Simulation summary

| crystal | symmetry | method | lightness (L*) | CIE 1976 a* coordinate | color parameter b* | chroma C* |
|---|---|---|---|---|---|---|
| La3Ir2Pt2Ge4 | Immm | r2SCAN | 70 | 3 | 0.00 | 3 |
| tetragonal HoCuP<sub>2</sub> | P4/nmm, tetragonal | r2SCAN | 71 | -1 | 7 | 7 |
| tetragonal Nb<sub>2</sub>NiSn | P4/mmm, tetragonal | r2SCAN | 76 | 1 | 4 | 4 |
| η-TiNi<sub>3</sub> | P6<sub>3</sub>/mmc, hexagonal | r2SCAN | 86 | -1 | -1 | 2 |
| ScRuSi | Pnma | r2SCAN | 76 | -1 | 2 | 2 |
| monoclinic IrSnP | P2<sub>1</sub>/c, monoclinic | r2SCAN | 66 | 3 | -5 | 6 |
| orthorhombic Y<sub>7</sub>Ir<sub>2</sub>S<sub>2</sub> | Imm2, orthorhombic | r2SCAN | 70 | 3 | 7 | 7 |
| orthorhombic Ca<sub>3</sub>Pt<sub>2</sub>Zn<sub>9</sub> | Immm, orthorhombic | r2SCAN | 86 | -1 | 8 | 8 |
| monoclinic Mg<sub>2</sub>Ag<sub>8</sub>Au | C2/m, monoclinic | r2SCAN | 95 | -4 | 18 | 19 |
| Y6GeSi2S3 | C2/m | r2SCAN | 66 | 0.00 | 2 | 2 |
| orthorhombic KZr<sub>2</sub>Te<sub>6</sub> | Amm2, orthorhombic | r2SCAN+rVV10 | 64 | 3 | -4 | 5 |
| monoclinic Ta<sub>8</sub>Nb<sub>3</sub> | C2/m, monoclinic | r2SCAN | 71 | 7 | -4 | 8 |
| tetragonal PdAuGa<sub>4</sub> | I4<sub>1</sub>/amd, tetragonal | r2SCAN | 80 | 10 | -5 | 12 |
| cubic Nb<sub>2</sub>WMo | F-43m, cubic | r2SCAN | 81 | 1 | 0.00 | 1 |
| trigonal AuInSb | P3m1, trigonal | r2SCAN+rVV10 | 91 | 0.00 | -2 | 2 |
| monoclinic Y<sub>6</sub>PtAs<sub>2</sub>Se<sub>3</sub> | C2/m, monoclinic | r2SCAN | 55 | 2 | -6 | 7 |